DFT results

r2SCAN meta-GGA predicts that C at the O position (CO) in m-hafnium oxide (O site surrounded by 3 Hf atoms averaging 2.08 Å away, m_tot(q = +6) = 0 μB, m_tot(q = +5) = 1 μB) (remark: it has rearranged away from the named sites; one charge is never the lowest (negative U); an unsure charge correction; the host also self-traps holes; such barriers missed their lab check, and real ones can be far lower) has an Eb,p (classical, CC diagram, q = +5 before capture) of 0.00 eV and a Marcus barrier for hole capture in charge state +5 of 0.00 eV. HISS predicts that Ca in an interstitial position (Caᵢ) in silicon (spin state with total moment 0 μB for defect charge +2 and 1 μB for defect charge +1) (remark: from an extrapolated curve; such barriers missed their lab check, and real ones can be far lower) has a classical thermal barrier for electron capture from the 1D configuration-coordinate model, starting charge state +2 of 0.84 eV. HISS gives Mn at the Si position (MnSi) in beta-silicon nitride (spin state with total moment 3 μB for defect charge 0 and 4 μB for defect charge -1) (remark: such barriers missed their lab check, and real ones can be far lower) an Eb,p (classical, CC diagram, q = -1 before capture) of 0.22 eV and a Marcus barrier for hole capture in charge state -1 of 0.14 eV. HSE06 hybrid DFT gives Pd on Si's site in 4H-SiC (P63mc) (on the hexagonal site of Si, net spin 2 μB at charge 0 and 3 μB at charge -1) (remark: from an extrapolated curve; such barriers missed their lab check, and real ones can be far lower) an Eb,p (classical, CC diagram, q = -1 before capture) of 1.49 eV. HSE06 hybrid DFT gives the H–H complex (Hᵢ–Hᵢ) in α-quartz silica (P3₂21, no. 154) (spin state with total moment 1 μB for defect charge -1 and 0 μB for defect charge -2) (remark: one charge is never the lowest (negative U); the pair isn't bound at some charges; one vibration describes it poorly; such barriers missed their lab check, and real ones can be far lower) a classical thermal barrier for electron capture from the 1D configuration-coordinate model, starting charge state -1 of 0.05 eV, a Marcus barrier height for electron trapping at the defect with charge -1 of 0.02 eV and a Marcus barrier for hole capture in charge state -2 of 1.05 eV. DD-r2SCAN gives Ni in an interstitial position (Niᵢ) in gallium nitride (spin state with total moment 2 μB for defect charge +2 and 1 μB for defect charge +1) (remark: one vibration describes it poorly; such barriers missed their lab check, and real ones can be far lower) a classical thermal barrier for electron capture from the 1D configuration-coordinate model, starting charge state +2 of 0.94 eV, a Marcus barrier height for electron trapping at the defect with charge +2 of 0.22 eV, an Eb,p (classical, CC diagram, q = +1 before capture) of 0.11 eV and a Marcus barrier for hole capture in charge state +1 of 0.10 eV. HISS predicts that the Si–vacancy complex (SiGa–VO) in IGZO (P2/m, no. 10) (cations ordered, O site, first shell of 1 Ga + 3 In with mean distance 2.15 Å, m_tot = 1 μB at q = +2 and 0 μB at q = +1, metastable (not lowest-energy) state at q = +1) (remark: one charge is never the lowest (negative U); the pair isn't bound at some charges; such barriers missed their lab check, and real ones can be far lower) has a classical thermal barrier for electron capture from the 1D configuration-coordinate model, starting charge state +2 of 0.01 eV, a Marcus barrier height for electron trapping at the defect with charge +2 of 0.02 eV, an Eb,p (classical, CC diagram, q = +1 before capture) of 1.10 eV and a Marcus barrier for hole capture in charge state +1 of 1.38 eV. HISS gives a vacancy of Ge in zinc-blende SiGe (F-43m) (an ordered alloy, net spin 1 μB at charge -1 and 2 μB at charge -2) (remark: the same atoms are lower as another defect; the spin is unsure; a lower electronic state was found; such barriers missed their lab check, and real ones can be far lower) a classical thermal barrier for electron capture from the 1D configuration-coordinate model, starting charge state -1 of 0.01 eV, a Marcus barrier height for electron trapping at the defect with charge -1 of 0.01 eV and a Marcus barrier for hole capture in charge state -2 of 0.74 eV. DD-r2SCAN predicts that Fe at the Al position (FeAl) in corundum (alumina) (overall spin moment 2 μB when the defect charge is +1, 3 μB when it is 0, metastable arrangement when it is 0) (remark: a lower electronic state was found; such barriers missed their lab check, and real ones can be far lower) has an Eb,p (classical, CC diagram, q = 0 before capture) of 0.40 eV and a Marcus barrier for hole capture in charge state 0 of 0.24 eV. HISS gives C in an interstitial position (Cᵢ) in monoclinic gallium oxide (spin state with total moment 0 μB for defect charge +2 and 1 μB for defect charge +1) (remark: one charge is never the lowest (negative U); from an extrapolated curve; such barriers missed their lab check, and real ones can be far lower) a classical thermal barrier for electron capture from the 1D configuration-coordinate model, starting charge state +2 of 0.05 eV and a Marcus barrier height for electron trapping at the defect with charge +2 of 0.05 eV.